First-principles data

| compound | case | method | remark | energy of dissociation at 0 K [eV] |
|---|---|---|---|---|
| gas-phase dissociation InH3(PMe3)⁺ (in loosely held pieces) → InH3 + PMe3⁺ | - | ωB97M-V//ωB97X-D3(BJ) | not checked against measurements | 1.70 |
| the gas-phase dissociation i-C3F7OCH3⁻ (in loosely held pieces) → i-C3F7⁻ + OCH3 | parent molecule: heptafluoroisopropyl methyl ether | ωB97M-V//ωB97X-D3(BJ) | not checked against measurements | 1.97 |
| the gas-phase dissociation GaHI2⁺ → GaI2 + H⁺ | - | ωB97M-V//ωB97X-D3(BJ) | not checked against measurements | 7.22 |
| gas-phase dissociation WO(NMe2)2⁻ → WO(NMe2)⁻ + NMe2 | - | ωB97M-V//ωB97X-D3(BJ) | not checked against measurements; a ground state's spin is unsure | 3.27 |
| the gas-phase dissociation MoCp2F⁻ → MoCpF⁻ + Cp | - | ωB97M-V//ωB97X-D3(BJ) | not checked against measurements | 3.63 |
| gas-phase dissociation In(CH2Ph)Cl2⁻ → InCl2 + CH2Ph⁻ | - | ωB97M-V//ωB97X-D3(BJ) | not checked against measurements | 3.16 |
| the gas-phase dissociation GeCl2(C2H4)⁺ → GeCl2 + C2H4⁺ | - | ωB97M-V//ωB97X-D3(BJ) | not checked against measurements | 1.56 |
| gas-phase dissociation ZnCp⁻ → Zn + Cp⁻ | - | ωB97M-V//ωB97X-D3(BJ) | not checked against measurements | 0.68 |
| gas-phase dissociation B(O)Me⁺ → BMe + O⁺ | - | ωB97M-V//ωB97X-D3(BJ) | not checked against measurements; unsure, as CCSD(T) disagrees | 11.02 |
| the gas-phase dissociation tBuNHNH2⁺ → NHtBu + NH2⁺ | parent molecule: tert-butylhydrazine | ωB97M-V//ωB97X-D3(BJ) | not checked against measurements | 6.65 |
| SeOCl2⁺ formation from gaseous SeO2Cl2⁺ by neutral loss of O | - | ωB97M-V//ωB97X-D3(BJ) | not checked against measurements | 1.43 |
| breakup of the free negative ion IrS3⁻ into IrS2⁻ and S fragments | - | ωB97M-V//ωB97X-D3(BJ) | not checked against measurements | 3.80 |
| gas-phase dissociation Hf(CH2SiMe3)Cl3⁻ → Hf(CH2SiMe3)Cl2⁻ + Cl | - | ωB97M-V//ωB97X-D3(BJ) | not checked against measurements | 5.15 |
| fragmentation pathway [LaOCl]⁺ → LaO + [Cl]⁺ (gas phase) | - | ωB97M-V//ωB97X-D3(BJ) | not checked against measurements | 9.12 |
| gas-phase fragmentation reaction [W(C2H4)(CO)4]⁺ → [CO]⁺ + W(C2H4)(CO)3 | - | ωB97M-V//ωB97X-D3(BJ) | not checked against measurements | 8.53 |
| fragmentation pathway [AsCl2Br]⁺ → AsClBr + [Cl]⁺ (gas phase) | - | ωB97M-V//ωB97X-D3(BJ) | not checked against measurements | 5.97 |
| MoF⁺ formation from gaseous MoHF⁺ by neutral loss of H | - | ωB97M-V//ωB97X-D3(BJ) | not checked against measurements | 2.01 |
| gas-phase bond cleavage in SiFI2⁻ yielding SiFI + I⁻ | - | ωB97M-V//ωB97X-D3(BJ) | not checked against measurements | 1.50 |
| gas-phase process CF3OCHF2⁻ → CF3O⁻ + CHF2 (parent anion made up of loosely bound fragments) | parent molecule: difluoromethyl trifluoromethyl ether | ωB97M-V//ωB97X-D3(BJ) | not checked against measurements | 0.50 |
| the gas-phase dissociation RhH2Cl⁺ (rearranged) → RhH2 + Cl⁺ | - | ωB97M-V//ωB97X-D3(BJ) | not checked against measurements; a ground state's spin is unsure | 6.88 |
| gas-phase dissociation Ni(CO)2(CNMe)⁺ → Ni(CO)(CNMe) + CO⁺ | CNMe: methyl isocyanide | ωB97M-V//ωB97X-D3(BJ) | not checked against measurements; the double hybrid and the other functionals disagree | 8.93 |
| the gas-phase dissociation SnEt2Cl⁺ → SnEt2⁺ + Cl | - | ωB97M-V//ωB97X-D3(BJ) | not checked against measurements | 3.71 |
| gas-phase dissociation SnH2Ph⁻ → SnH2 + Ph⁻ | - | ωB97M-V//ωB97X-D3(BJ) | not checked against measurements | 3.03 |
| gas-phase dissociation AlH(nBu)⁺ → Al(nBu)⁺ + H | - | ωB97M-V//ωB97X-D3(BJ) | not checked against measurements | 3.27 |
| gas-phase dissociation WOCl4(OMe2)⁺ → WOCl3(OMe2)⁺ + Cl | - | ωB97M-V//ωB97X-D3(BJ) | not checked against measurements | 0.44 |
| gas-phase dissociation Nb(NEt2)⁻ → Nb⁻ + NEt2 | - | ωB97M-V//ωB97X-D3(BJ) | not checked against measurements; an atom's spin-orbit lowering may be too small | 3.19 |
| the gas-phase dissociation GaMe(NMe3)⁺ → GaMe + NMe3⁺ | - | ωB97M-V//ωB97X-D3(BJ) | not checked against measurements | 1.77 |
| the gas-phase dissociation SiCl2(NEt2)⁺ → SiCl(NEt2)⁺ + Cl | - | ωB97M-V//ωB97X-D3(BJ) | not checked against measurements | 4.57 |
| gas-phase dissociation AlH(AsH3)⁻ (rearranged) → AlH⁻ + AsH3 | - | ωB97M-V//ωB97X-D3(BJ) | not checked against measurements | 2.10 |
| gas-phase dissociation MoOCl(OMe)⁻ → MoCl(OMe) + O⁻ | - | ωB97M-V//ωB97X-D3(BJ) | not checked against measurements | 6.73 |
| the gas-phase dissociation CH3CHF⁻ → CHF + CH3⁻ | parent molecule: 1-fluoroethyl radical | ωB97M-V//ωB97X-D3(BJ) | not checked against measurements | 3.78 |
| breakup of the free negative ion SeCl4⁻ into SeCl3⁻ and Cl fragments | - | ωB97M-V//ωB97X-D3(BJ) | not checked against measurements | 1.47 |